We ran DFT-PBE on VMoH (#8) and found that its lowest optical phonon at the zone centre (negative if imaginary) is 155.5 cm⁻¹. When the (110) surface of Th (Fm-3m) (5.3 Å film) is calculated with DFT-r2SCAN, the work function is 3.01 eV. Experimentally, Th (Fm-3m) has a work function of 3.46 eV. When Te substituting for Sb (site 2 of 6) in In2GaSb3 (Pm) (1 in 12) is calculated with DFT-r2SCAN (remark: doubtful), the substitution energy is 0.02 eV. We ran DFT-PBEsol on a (010) slab of ordered In0.5Al0.5Bi (#38) (6.0 Å thick) and found that its work function is 4.34 eV. We ran DFT-PBEsol on NaLaZn2Cd2P4 (#6) and found that its volume is 20.8 Å³ per atom. When a neutral S vacancy (site 5 of 8) in Al4GeSiS10 (Pmn21) (32-atom cell, from the pure elements) is calculated with DFT-PBEsol (remark: doubtful: it includes the strain energy of another functional's geometry), the formation energy is 3.18 eV. When a (001) thin film of KI (thickness ~11 Å, Rb replacing the outermost K atoms) is calculated with HSE06@PBE, the calculated band gap is 4.80 eV. We ran PET-OMat-S (machine-learned potential) on the Pb_Si^{×} defect (next to 3 Ge and 1 Pb) in SnPb2Si3Ge6 (#157) (36-atom simulation cell, with respect to the elemental phases) and found that its formation energy is 0.08 eV. We ran DFT (LDA) on a (101) slab of Ti4NbRu5 (#83) (8.4 Å thick) and found that its work function is 3.60 eV. We ran DFT-PBE on Ba (#229) and found that its density of states within about 0.4 eV of the Fermi level is 1.481 states/eV per atom, its shear modulus (Hill average) is 5.58 GPa, its Young's modulus (Hill average) is 13.80 GPa, its elastic constant C11 is 11.70 GPa, its elastic constant C12 is 7.28 GPa and its elastic constant C44 is 10.18 GPa. Experiment gives it a shear modulus of 5 GPa, a Young's modulus of 12.8 GPa (bcc), a C11 of 12.6 GPa (single crystal), a C12 of 8 GPa (single crystal) and a C44 of 9.5 GPa (single crystal). We ran r2SCAN+D3(BJ) on SnSiS2Se2 (#6) and found that its mean electron effective mass is 0.26 electron masses. When a (100) slab of ordered Si0.5Ge0.5 (#40) (H-capped slab of thickness 5.9 Å) is calculated with DFT-r2SCAN, the distance between the film's outermost nuclei other than H is 3.955 Å and the shortest distance between two atoms other than H is 2.346 Å.